Simulation summary

half a monolayer of O in threefold-hollow sites on Mo(110), 2×1, band of the umbrella of CH3 bonded to N (mixed with the antisymmetric deformation of CH3 bonded to N; 2 modes per cell) at the reacting site after the step SiMe3(NMe2) → SiMe3* + NMe2*, simulation cell of 1.1 nm² by r2SCAN+rVV10 (remark: such values missed their lab check in r2SCAN+rVV10; the product may have lower forms) → intensity-weighted centroid of the harmonic frequencies 1399 1/cm, harmonic band position after H → D exchange 1016 1/cm
non-crystalline Ga-Zn oxide of metal composition Ga:Zn = 1:1, Zn atom (neighbours O at 1.90, 1.92 and 1.93 Å; nearest metal Ga at 3.20 Å; 2.56 Å from the defect) at an O vacancy holding one H (charge 0; as H on metal; the missing O was bonded to 2 Ga and 2 Zn; nearest metals Zn at 1.8 Å, Ga at 2.1 Å, Zn at 2.6 Å, Ga at 2.8 Å and Zn at 3.1 Å) by LAK on r2SCAN geometries (remark: a learned potential made the glass; it may ionize in a larger cell; this form is never the stable one in HSE06) → s-orbital spin population in the atom's PAW sphere 0.018 electrons, p component of the local spin magnetization in the PAW sphere 0.006 electrons, d-orbital spin population in the atom's PAW sphere 0.000 electrons
amorphous As2Se3, one CO2 molecule, at one cell's bottleneck, in a ring of 9 As and 8 Se atoms, centred 2.72 Å from the nearest atom of the undisturbed glass, closest contact O to As 2.80 Å by r2SCAN+rVV10 (remark: not checked against measurements; a learned potential made the glass; a lower path may be missing) → energy barrier for permeation from the gas phase to the highest saddle point on the most favourable path through the glass 0.77 eV, ETS − E_min for diffusion (TS: highest point of the easiest path through the glass, min: lowest-energy site) 1.22 eV, ΔZPE (permeation barrier) 0.02 eV
non-crystalline In-Ga oxide of metal composition In:Ga = 3:1, O vacancy with one H 3.2 Å away (charge 0; as H on metal; the missing O was bonded to 4 In; the metals nearest to the vacant site are In at 1.9 Å, In at 2.0 Å, In at 2.4 Å, In at 3.8 Å and In at 3.8 Å) by HSE06 on r2SCAN geometries (remark: not checked against measurements; a learned potential made the glass; it may ionize in a larger cell; this form is never the stable one in HSE06) → root-mean-square width of the entire electron spin resonance spectrum arising from indium, gallium and hydrogen hyperfine interactions 462.7 mT, standard deviation of the full EPR spectrum due to In, Ga and H hyperfine splittings excluding the largest-contributing nucleus 62.8 mT, unpaired-spin participation ratio relative to the cell size (about 180 atoms) 0.042
Pca2₁ ZrO₂ with Ca on 6.25% and Mo on 6.25% of the cation sites, zero pressure, one Zr₂₈Ca₂Mo₂O₆₄ SQS by HSE06 (remark: not checked against measurements) → direction-averaged optical permittivity 4.71
non-crystalline In–Ga–Zn oxide with [In]:[Ga]:[Zn] = 1:1:4, O atom (bonded to 1 Ga and 2 Zn; 2.90 Å from the defect) at an O vacancy with one H 3.6 Å away (charge -1; as H on metal; the missing O was bonded to 2 In and 2 Zn; the metals nearest to the vacant site are In at 1.8 Å, In at 2.1 Å, Zn at 2.3 Å, Zn at 2.4 Å and In at 3.5 Å) by HSE06 on r2SCAN geometries (remark: such values missed their lab check; a learned potential made the glass; it may ionize in a larger cell; metals trap two of the electrons, and in HSE06 such forms are almost never as stable as charge +1) → C_Q (e²qQ/h) of ¹⁷O 4.97 MHz
monoclinic HfO2 (P21/c), Lu on Hf's site next to interstitial Li, charge +1, spin 1/2, about C1 symmetry, nucleus: Hf with 7 O at 2.04 to 2.22 Å, 2.14 Å from the atom with the most spin by PBEsol on HSE06 geometries (remark: the isotropic part lacks core polarization) → ¹⁷⁷Hf isotropic hyperfine parameter a_iso -12.4 MHz, ¹⁷⁷Hf dipolar HFC A_dip (A∥ = A_iso + 2A_dip) -0.36 MHz
the reaction Ru(dmbd)(CO)3* → Ru(CH3C(CH)C(CH2)CH3)(CO)3* + H* on Ru(10-15) precovered with 5.9 CO per nm², 1.69 nm² cell, dmbd: 2,3-dimethylbutadiene by rev-vdW-DF2 (remark: this method missed its lab check on clean surfaces' barriers; any barrier to entering the layer is left out) → apparent activation energy relative to the gas-phase reactant -3.64 eV
clean GaAs(111)A-2×2, reaction H2S(g) → SH* + H* (dissociative adsorption; SH goes to the Ga atom and H to the As atom) at two bonded surface atoms (bare Ga and bare As), 1.66 nm² cell by transition-state theory on rev-vdW-DF2//r2SCAN+rVV10 (remark: r2SCAN+rVV10 missed its lab check on barriers) → log10 of the reaction rate per free site in s⁻¹ from the gas at 1 Torr and 400 °C 0.0, log10 of the reaction rate per free site in s⁻¹ from the gas at 1 Torr and 550 °C 0.5, log10 of the reaction rate per free site in s⁻¹ from the gas at 1 Torr and 700 °C 0.9, log10 of the rate coefficient in s⁻¹ for crossing the barrier out of the adsorbed state at 400 °C 7.5, log10 of the rate coefficient in s⁻¹ for crossing the barrier out of the adsorbed state at 550 °C 8.2, log10 of the rate coefficient in s⁻¹ for crossing the barrier out of the adsorbed state at 700 °C 8.8
TiN(111) with a mixed O/OH termination (O:OH = 2:1) filling all sites of the next N layer, C atom (in C12H35HfN4; bonded to 3 H and C; one of 4 alike) of reacted Hf(NEtMe)4 (turned into C12H35HfN4 (with H3 from the slab, on O)), surface coverage 0.62 nm⁻² by r2SCAN on r2SCAN+rVV10 geometries (remark: an idealized termination; other products may be lower) → C Bader charge (ground state) -0.03 e, spread of initial-state C 1s binding-energy shifts over like sites (maximum minus minimum) 0.48 eV
BaZrO₃ (perovskite, 8 f.u.) with Ga-for-Zr substitution (×1) and interstitial H (×1), configuration: lowest-energy found, stress: none, space group: Pm by r2SCAN+rVV10 (remark: not checked against measurements; its symmetry isn't settled) → maximum O displacement from the ideal position 0.22 Å, average length of the bonds to hydrogen 0.982 Å, length of the shortest bond to any hydrogen atom 0.982 Å, effective coordination number (ECoN) of H 1
theta-Al2O3 (C2/m), F on O's site next to F on O's site, charge -1, spin 1/2, on the O site with 3 Al at a mean 1.83 Å and the O site with 3 Al at a mean 1.79 Å, about C1 symmetry, nucleus: O with 3 Al at 1.75 to 1.90 Å, 3.06 Å from the atom with the most spin by r2SCAN on HSE06 geometries (remark: in a test radical the isotropic part was over 25% off the all-electron value) → ¹⁷O isotropic hyperfine coupling constant -42.5 MHz, electron–nuclear dipolar coupling constant T for ¹⁷O (A∥ = A_iso + 2T) -4.90 MHz